Computed values

Q: What does RPBE give for an isolated Ni adatom on the bare ZrN(100) surface (remark: the same calculation in r2SCAN+rVV10 missed its lab check on metal adatoms; the program warned about an electronic state)?
A: The adsorption energy from the free atom (negative if bound) is -2.761 eV.

Task: estimate the HSE06+D3(BJ)//r2SCAN+rVV10 result for Ag adatom on α-Al<sub>2</sub>O<sub>3</sub>(0001)–OH with 15.3 bridging OH/nm², single-adatom limit (remark: the same calculation in r2SCAN+rVV10 missed its lab check on metal adatoms).
Answer: adsorption energy from the free atom (negative if bound) -0.529 eV

Q: What does PBEsol give for a single Zr adatom on monolayer WS2 (remark: the same calculation in r2SCAN+rVV10 missed its lab check on metal adatoms; a closer site of lower spin may have been missed; the adatom is metastable, as it's lower once it enters or rearranges the surface)?
A: The adsorption energy from the free atom (negative if bound) is -2.827 eV.

Task: estimate the RPBE result for an isolated In adatom on the bare RuAl(110) surface (remark: the same calculation in r2SCAN+rVV10 missed its lab check on metal adatoms).
Answer: adsorption energy from the free atom (negative if bound) -2.702 eV

Task: estimate the RPBE result for an isolated O adatom on the bare NiAl(110) surface (remark: not checked against measurements).
Answer: adsorption energy from the free atom (negative if bound) -5.585 eV

Q: What does RPBE give for an isolated Co adatom on Au(111) under 3% biaxial tensile strain (remark: the same calculation in r2SCAN+rVV10 missed its lab check on metal adatoms)?
A: The adsorption energy from the free atom (negative if bound) is -2.509 eV.

Q: What does r2SCAN+rVV10 give for a single Ru adatom on Si(100)-(2×1), with one H on each dimer atom (remark: this method missed its lab check on metal adatoms; the adatom is metastable, as it's lower once it enters or rearranges the surface; it lies within the top layers, so is no ordinary adatom; functionals disagree on its spin)?
A: The adsorption energy from the free atom (negative if bound) is -4.531 eV.

Q: What does RPBE give for a Ti monomer on Re(0001) (remark: the same calculation in r2SCAN+rVV10 missed its lab check on metal adatoms)?
A: The adsorption energy from the free atom (negative if bound) is -4.985 eV.

Task: estimate the r2SCAN+rVV10 result for a single Ag adatom on Os(0001) (remark: this method missed its lab check on metal adatoms).
Answer: adsorption energy from the free atom (negative if bound) -3.127 eV

Task: estimate the r2SCAN+rVV10 result for a single Au adatom on monolayer 1T-PtSe2 (remark: this method missed its lab check on metal adatoms; may depend on the cell and k-mesh).
Answer: adsorption energy from the free atom (negative if bound) -1.552 eV

Q: What does PBEsol give for a Fe monomer on Pd(100) (remark: the same calculation in r2SCAN+rVV10 missed its lab check on metal adatoms)?
A: The adsorption energy from the free atom (negative if bound) is -5.267 eV.

Q: What does r2SCAN+rVV10 give for a single adatom of Co on Cu(100) with one quarter of its top-layer sites taken by Ir (remark: this method missed its lab check on metal adatoms; the adatom is partly embedded, or the surface buckles under it; the added element's arrangement is assumed)?
A: The adsorption energy from the free atom (negative if bound) is -4.221 eV.